compound, symmetry, method, real permittivity ε′ at 633 nm, imaginary part of the dielectric function at 633 nm
Sm3Ir2Si2 (samarium iridium silicide), Cmcm, DFT-r2SCAN, 3.6, 17
Sr2PtAu3In4, P-4m2, DFT-r2SCAN, -15, 14
HoMoC2 (holmium molybdenum carbide), Pnma, DFT-r2SCAN, 4.0, 20
intermetallic SrMg2, Fd-3m, DFT-r2SCAN, -13, 6.0
intermetallic Ba2Mg5Zn12, R-3m, DFT-r2SCAN, -18, 21
Sc3TiP4 (scandium titanium phosphide), Cmmm, DFT-r2SCAN, 8.5, 13
intermetallic Pt5Cu6Zn, Immm, DFT-r2SCAN, -7.3, 22
Ca4Sn5Ge2 (calcium tin germanide), P2/m, DFT-r2SCAN, -7.6, 16
ordered Hf0.5Zr1.5Pt, P4mm, DFT-r2SCAN, -4.4, 31
Ta5AlSi2 (tantalum aluminum silicide), I4/mcm, DFT-r2SCAN, 2.9, 21
intermetallic CaMgAu2Ga, I-4m2, DFT-r2SCAN, -19, 11
intermetallic Au4Zn3, Im-3m, DFT-r2SCAN, -24, 9.3